Calculated properties

| Compound | Symmetry | System | Method | Remark | Result |
|---|---|---|---|---|---|
| InSc2N3 | #129 | (001)-oriented surface, 13.6 Å film | GW (G0W0@r2SCAN) | - | calculated smallest valence-to-conduction band gap at the same k-point 1.579 eV |
| IrLu2La4Te2 | #38 | - | optPBE-vdW | - | cell volume per atom 29.6 Å³/atom |
| Co2SrPAs | #107 | (100)-oriented surface, 5.7 Å film | DFT-PBEsol | - | mean distance to the closest neighbouring atom 2.356 Å; vertical distance between the film's topmost and bottommost nuclei 4.167 Å; minimum distance between any two atoms 2.069 Å |
| CdBeSi2P4 | #82 | - | PET-OMat-S+D3(BJ) (machine-learned potential) | - | elastic stiffness constant C44 66.83 GPa; Γ-point frequency of the computational cell's topmost phonon branch 544.9 cm⁻¹; νH 0.260; polycrystalline longitudinal elastic wave velocity vl 6.817 km s⁻¹; transverse sound velocity vt of the polycrystalline aggregate 3.882 km s⁻¹; ΘD (elastic) 486.0 K |
| L10 IrV | - | (101)-oriented surface, 8.7 Å film | DFT-r2SCAN | - | work function 4.52 eV |
| PdSrGe3 | #107 | copper dopant on a palladium site (Cu_Pd), 1 in 5 | r2SCAN+SOC | - | N(E) within ~0.4 eV of EF 0.305 states/eV per atom |
| Ga6CoLa | #123 | neutral antisite lanthanum on the cobalt sublattice (La_Co), 32-atom cell, from the pure elements | DFT-HSE06 | doubtful: it includes the strain energy of another functional's geometry | formation energy 3.43 eV |
| Ga2Sc4O | #139 | (100)-oriented surface, 10.4 Å film | DFT-r2SCAN | - | mean distance to the closest neighbouring atom 2.416 Å; vertical distance between the film's topmost and bottommost nuclei 8.647 Å; minimum distance between any two atoms 2.102 Å |
| Ga4In3CdZn4 | #107 | - | DFT-HSE06 | - | calculated energy band gap 0.00 eV |
| Al2Fe5 | #166 | - | HSEsol | - | N(E) within ~0.2 eV of EF 0.357 states/eV per atom; near-EF spin polarization -33.40 %; largest on-site spin moment 2.895 Bohr magnetons |
| Ga3In5Te2Se6 | #8 | 2D slab, 1 layer | r2SCAN+D3(BJ) | - | heat of formation -0.54 eV per atom |
| InSbS | #12 | selenium dopant on a sulfur site (Se_S), 1 in 12 | MACE-MPA-0+D3(BJ) (machine-learned potential) | - | substitutional energy 0.23 eV |
| TlGeVCl6 | #149 | neutral interstitial oxygen (O_i), 27-atom cell | r2SCANh | doubtful | calculated largest Eg near the Fermi energy 0.960 eV |
| AuCuAg7 | #8 | - | PET-OMat-S (machine-learned potential) | - | cell volume per atom 17.2 Å³/atom |
| Nb7TaP8 | #35 | - | DFT-HSE06 | - | N(E) within ~0.4 eV of EF 0.146 states/eV per atom |
| Al5Ga3N7As | #8 | - | DFT-PBEsol | - | N(E) within ~0.4 eV of EF 0.039 states/eV per atom |
| BaSr | Fd-3m | - | DFT-HSE06 | - | N(E) within ~0.2 eV of EF 1.385 states/eV per atom; average vF 2.741 10⁵ m/s |
| InSc3S6 | #146 | arsenic dopant on a sulfur site (As_S) (site 2 of 2), 1 in 24 | DFT-PBEsol | - | substitutional energy 2.61 eV |
| BaMgCu | P4/nmm | - | DFT-r2SCAN | - | lattice parameter a 4.359 Å; length of lattice vector c 9.592 Å; crystal density 4.104 g/cm^3; mean distance to the closest neighbouring atom 2.951 Å; minimum distance between any two atoms 2.731 Å |
| Y4C2Te | #166 | - | vdW-DF3-opt1 | - | N(E) within ~0.2 eV of EF 0.603 states/eV per atom |
| InNi3 | #221 | germanium dopant on an indium site (Ge_In), 25% Ge | MS-PBEl | - | N(E) within ~0.4 eV of EF 0.666 states/eV per atom; near-EF spin polarization -41.12 %; total spin moment per cell 3.241 Bohr magnetons; largest on-site spin moment 0.307 Bohr magnetons |
| In2GaAl3As6 | P31m | Tl substituting for Al, 1 in 9 | DFT-HSE06 | - | calculated largest Eg near the Fermi energy 1.530 eV; calculated HOMO-LUMO gap 1.530 eV |
| Zr5Mo | P4/mmm | Mn substituting for Zr (next to 4 Mo and 9 Zr), 1 in 20 | HSE03 | - | N(E) within ~0.4 eV of EF 1.041 states/eV per atom; near-EF spin polarization 4.72 %; total spin moment per cell 0.873 Bohr magnetons; largest on-site spin moment 4.233 Bohr magnetons |
| Ca5Ag4Zn | - | (101) film, about 7 Å thick ({510} on the underlying cubic axes) | DFT-HSE06 | - | N(E) within ~0.2 eV of EF 0.462 states/eV per atom |